Simulation summary

[r2SCAN meta-GGA] (110) zircon lutetium orthovanadate surface, thickness t = 5.0 Å: surface formation energy = 0.9 J/m2
[r2SCAN+D4] cotunnite-type CaH2 in Pnma, (100) surface, 11.8 Å film: surface formation energy = 0.7 J/m2
[r2SCAN+D3(BJ)-ATM] (001) delta-hafnium nitride surface, thickness t = 13.6 Å: surface formation energy = 1.8 J/m2
[DFT (PBEsol)] (111) bcc gold surface, thickness t = 8.4 Å: surface formation energy = 1.2 J/m2 [lab value: Au (fcc, Fm-3m): mean surface energy = 1.4 J/m²]
[SevenNet-0 (machine-learned potential)] (001) WCoB surface in Pnma, #62, thickness t = 6.6 Å: surface formation energy = 3.9 J/m2
[DFT (PBE)] orthorhombic MgSiN2 in Pna21, (010) surface, 16.2 Å film (remark: doubtful: it includes the strain energy of another functional's geometry): surface formation energy = 2.0 J/m2
[RPBE] ReSTe in F-43m, (001) surface, 10.2 Å film (remark: doubtful: it includes the strain energy of another functional's geometry): surface formation energy = 0.4 J/m2
[PET-OMAD-S (machine-learned potential)] HfGeO4 in Cmmm, (010) surface, 10.0 Å film: surface formation energy = 1.4 J/m2
[DFT (PBE)] GaAl5 in C2/m, (100) surface, 12.1 Å film (remark: doubtful: it includes the strain energy of another functional's geometry): surface formation energy = 0.9 J/m2
[DFT-LDA] (001) PdNiSi2 surface in P21/m, #11, thickness t = 17.8 Å (remark: doubtful: it includes the strain energy of another functional's geometry): surface formation energy = 2.0 J/m2
[DFT-LDA] (11-20) lithium borocarbide surface in P63/mmc, #194, thickness t = 5.5 Å (remark: doubtful: it includes the strain energy of another functional's geometry): surface formation energy = 3.1 J/m2
[PET-MAD-S 1.6 (machine-learned potential)] (110) zinc-blende cadmium telluride surface in F-43m, #216, thickness t = 18.4 Å: surface formation energy = 0.3 J/m2